First-principles data

* CuAu2(001) slab [I4/mmm, no. 139], t_film = 5.5 Å: AM05 (remark: doubtful: it includes the strain energy of another functional's geometry) surface energy 1.15 J/m²
* Au4SiGeO6 [P1, no. 1]: SCAN (remark: doubtful: it includes the strain energy of another functional's geometry) energy of mixing from Au2GeO3 and Au2SiO3 in the Cc structure 3.460 meV/atom
* FeLa2BaS5 [I4/mcm, no. 140], Cr substituting for Fe, 1 in every 4 substituted: r2SCAN+rVV10 (remark: doubtful: it includes the strain energy of another functional's geometry) substitution energy -0.26 eV
* NiRh5Ir4(110) slab [P4/mmm, no. 123], t_film = 7.6 Å: DFT (r2SCAN) density of states within about 0.2 eV of the Fermi level 1.460 states/eV per atom, spin polarisation near the Fermi level -2.35 %, largest spin moment on one atom 0.934 μB
* InScTe3 [Cmc2_1, no. 36], two-dimensional structure, 2 monolayers: rVV10 electron affinity 4.85 eV
* ZnHg3CdTe5(11-20) slab [R3m, no. 160], t_film = 4.5 Å: DFT (LDA) calculated smallest direct gap 1.737 eV
* WCrCN(11-20) slab [P3m1, no. 156], t_film = 4.2 Å: hybrid DFT (HSE06) density of states within about 0.2 eV of the Fermi level 0.247 states/eV per atom, spin polarisation near the Fermi level 22.28 %, largest spin moment on one atom 1.911 μB
* GaIn5N4As2 [Cm, no. 8], neutral native Ga interstitial, 24-atom supercell, referenced to the pure elements: r2SCAN+SOC (remark: doubtful: it includes the strain energy of another functional's geometry) formation energy 2.77 eV